Relaxed structures from a DFT study of the gas-phase abstraction Rh(EtCp)(CO)2 + F → Rh(cyclo[C(CHCH3)CHCHCHCH])(CO)2 + HF

They can include metastable forms and fragments. Learned potentials proposed many of the starting structures.

The products' complex (9 C, 1 F, 9 H, 2 O and 1 Rh atoms, doublet), relaxed in ωB97X-D3(BJ):
22
pbc="F F F"
Rh 0.747 1.111 -0.649
C -1.79 -2.255 0.443
H -2.238 -2.035 -0.544
H -2.338 -1.655 1.187
H -1.972 -3.319 0.66
C -0.329 -1.948 0.448
H 0.372 -2.716 0.104
H -1.161 0.289 -1.672
C 0.213 -0.689 0.797
C -0.476 0.496 1.201
H -1.556 0.612 1.283
C 0.501 1.512 1.513
H 0.271 2.503 1.904
C 1.805 0.965 1.348
H 2.75 1.467 1.548
C 1.635 -0.327 0.776
H 2.437 -1.019 0.518
C 0.02 2.66 -1.423
O -0.419 3.61 -1.878
C 1.505 0.549 -2.27
O 1.995 0.211 -3.244
F -1.972 -0.023 -2.05

The reactants' complex (9 C, 1 F, 9 H, 2 O and 1 Rh atoms, doublet), relaxed in ωB97X-D3(BJ):
22
pbc="F F F"
Rh 0.505 1.115 -0.642
C -2.053 -1.729 0.114
H -2.556 -2.641 -0.239
H -2.242 -0.929 -0.616
H -2.5 -1.459 1.085
C -0.549 -1.962 0.226
H -0.336 -2.79 0.927
H -0.154 -2.255 -0.758
C 0.221 -0.758 0.688
C -0.3 0.417 1.302
H -1.336 0.566 1.603
C 0.799 1.318 1.617
H 0.715 2.268 2.143
C 1.966 0.76 1.084
H 2.964 1.195 1.112
C 1.596 -0.488 0.433
H 2.286 -1.169 -0.066
C -0.773 2.453 -1.138
O -1.565 3.209 -1.433
C 1.621 1.414 -2.183
O 2.269 1.545 -3.103
F -0.578 -0.082 -2.154
